DFT results

amorphous indium gallium zinc oxide with an atomic ratio of In:Ga:Zn = 4:1:1, O atom (neighbours Ga at 1.84 Å (which has 4 O), Ga at 1.97 Å (4 O), In at 2.15 Å (5 O), Zn at 2.43 Å (4 O); 2.61 Å from the defect) at interstitial H (charge 0; as H on metal; nearest metals Zn at 1.8 Å, Zn at 2.3 Å, Zn at 2.3 Å, Ga at 2.3 Å and Ga at 2.5 Å) / HSE06 on r2SCAN geometries (remark: a learned potential made the glass; the structure isn't a minimum in HSE06; this form is never the stable one in HSE06) / ¹⁷O a_iso -19.9 MHz / principal ¹⁷O HFCC (smallest in magnitude) -10.2 MHz / ¹⁷O hyperfine principal value (intermediate in magnitude) -10.5 MHz / largest-magnitude ¹⁷O A-tensor principal component -39.1 MHz
1T'-TaTe2 in C2/m, r2SCAN structure, axes b < c < a / hybrid DFT (HSE06) (remark: without dispersion, so weakly bound layers or chains may lie too far apart) / average Fermi velocity 4.59 ×10⁵ m/s